Simulation summary

Task: estimate the PBE+D3(BJ) result for Ga5P3NAs (space group Cm, no. 8) (remark: doubtful: it includes the strain energy of another functional's geometry).
Answer: energy of formation -0.33 eV/atom

Q: What does GGA-PBEsol give for Si2CO6 (space group C222, no. 21)?
A: The energy of formation is -2.15 eV/atom.

Task: estimate the r2SCAN meta-GGA result for the (100) surface of rutile VO2 (space group P42/mnm) (13.7 Å film).
Answer: work function 6.06 eV
When VO2 (P21/c) is measured, the work function is 4.81 eV.

Task: estimate the TPSS result for a substitutional Te impurity at the Sb site (Te_Sb) in Al4As3Sb (space group Pmm2, no. 25) (1 of 4 replaced) (remark: doubtful).
Answer: net spin moment of the cell 0.130 μB and largest spin moment on one atom 0.001 μB

Q: What does HSE06 hybrid DFT give for 1T-SnSe2 (space group P-3m1)?
A: The calculated smallest direct gap is 1.524 eV.
Experimentally, it has a smallest direct gap of 1.97 eV (CdI2 type, single crystal, 77 K, allowed direct transitions, optical absorption edge).

Q: What does GGA-PBEsol give for a neutral Ga interstitial in GaAlAs2 (space group P1) (36-atom cell)?
A: The largest shift of a host atom is 0.154 Å.

Q: What does PBE+D3(BJ) give for a substitutional Pb impurity at the Ga site (Pb_Ga) in InGaTe2 (space group P-6m2, no. 187) (1 of 8 replaced) (remark: doubtful: the moment doesn't fit the electron count, so bands are partly filled on this k-mesh)?
A: The net spin moment of the cell is 0.557 μB and the largest spin moment on one atom is 0.074 μB.

Task: estimate the r2SCAN meta-GGA result for a neutral Ta vacancy defect (Vac_Ta) (next to 6 P) in Ta2Nb2AsP3 (space group Cm, no. 8) (24-atom supercell) (remark: doubtful: the moment doesn't fit the electron count, so bands are partly filled on this k-mesh).
Answer: net spin moment of the cell 0.583 μB and largest spin moment on one atom 0.089 μB

Task: estimate the GGA-PBE result for a sheet of Ta2PdSe6 (space group C2/m) (1 layer).
Answer: density of states at the Fermi level 0.183 states/eV per atom

Task: estimate the GGA-PBEsol result for an atomically thin sheet of Pt2SeS3 (remark: doubtful).
Answer: ionization energy 6.29 eV

Q: What does PBE+D3(BJ) give for a substitutional P impurity at the S site (P_S) (site 4 of 6) in Bi2Sb2S3Se3 (space group Pm, no. 6) (doped with 8.33% phosphorus)?
A: The lattice constant a is 11.17 Å, the lattice constant b is 3.968 Å, the lattice constant c is 11.46 Å, the mean distance from the doped site to its 3 nearest neighbours is 2.672 Å and the change in volume per atom is -0.897 %.

Task: estimate the GGA-PBEsol result for a neutral monovacancy (Vac_Si) in lonsdaleite elemental silicon (relative to the pure elements, supercell of 36 atoms).
Answer: defect formation energy 3.35 eV
In the lab, Si (Fd-3m) shows a vacancy formation energy of 3.6 eV (EPR).

Q: What does r2SCAN+rVV10 give for the (100) surface of TiSi (space group Cmmm) (3.6 Å film) (remark: doubtful: it includes the strain energy of another functional's geometry)?
A: The surface energy is 1.79 J/m2.

Task: estimate the GGA-PBE result for Mo2WAl (space group Imm2).
Answer: calculated band gap 0.00 eV

Q: What does PET-OMat-S (machine-learned potential) give for W3Ge2Si4 (space group I4/mmm)?
A: The bulk modulus is 197 GPa.

Task: estimate the PW91 result for the (10-10) Al2InGa3Sb6 surface (space group P31m, no. 157) (6.6 Å thick film).
Answer: calculated smallest direct gap 0.942 eV

Q: What does r2SCAN meta-GGA give for the (10-10) 2H-carborundum surface (space group P6_3mc, no. 186) (H-capped slab of thickness 21.4 Å)?
A: The ionization energy is 5.09 eV.

Q: What does GGA-PBE give for the (001) Mn2IrPt surface (space group C2/m, no. 12) (4.3 Å thick film) (remark: not the ground state)?
A: The work function is 4.74 eV.

Task: estimate the rSCAN result for a neutral Ga-on-As antisite defect (Ga_As) in InGa3P3As (space group P3m1, no. 156) (relative to the pure elements, supercell of 32 atoms) (remark: doubtful: it includes the strain energy of another functional's geometry).
Answer: defect formation energy 1.88 eV

Q: What does PET-OMat-S+D3(BJ) (machine-learned potential) give for a sheet of Mo2S3Se (space group C2/m) (3 layers)?
A: The cleavage energy is 0.53 J/m2.

Q: What does GGA-PBEsol give for Si6GeC2Sn3 (space group Cm)?
A: The volume is 18.5 Å³/atom.

Task: estimate the GGA-PBE result for the (010) surface of Cd4SSeTe2 (space group Cm) (11.0 Å film).
Answer: calculated smallest direct gap 1.262 eV

Q: What does PBE+D4 give for the (100) Ga2AlSb3 surface (space group I-4m2, no. 119) (6.6 Å thick film) (remark: doubtful: it includes the strain energy of another functional's geometry)?
A: The surface energy is 0.72 J/m2.

Q: What does PBE+D3(BJ) give for a substitutional Cl impurity at the S site (Cl_S) in Pt2SSe2Te (space group P3m1, no. 156) (1 of 4 replaced)?
A: The density of states within about 0.4 eV of the Fermi level is 0.319 states/eV per atom.

Q: What does GGA-PBE give for the (11-20) surface of CdHgS2 (space group P3m1) (4.2 Å film)?
A: The electron affinity is 4.07 eV.

Task: estimate the r2SCAN meta-GGA result for Zn2Cd3S4Te (space group I-4m2, no. 119).
Answer: volume 24.6 Å³/atom

Q: What does Stillinger-Weber (force field) give for the (110) zinc-blende cadmium(II) telluride surface (space group F-43m, no. 216) (14.0 Å thick film)?
A: The surface energy is 0.55 J/m2.

Q: What does GGA-PBE give for a neutral N interstitial defect (N_i) in PdGa5 (space group I4/mcm, no. 140) (24-atom supercell) (remark: doubtful)?
A: The density of states within about 0.4 eV of the Fermi level is 0.260 states/eV per atom.

Task: estimate the GGA-PBE result for NaLi3C2O6 (space group C2/m).
Answer: energy of formation -1.79 eV/atom

Q: What does HSE06 hybrid DFT give for ScIn2AlN4 (space group P2/m, no. 10)?
A: The calculated band gap is 2.10 eV.

Task: estimate the GGA-PBE result for LaPd2Ge2 (space group I4/mmm, no. 139).
Answer: volume 19.8 Å³/atom

Task: estimate the GGA-PBEsol result for CdHgZnS3 (space group P3m1, no. 156).
Answer: energy of formation -0.50 eV/atom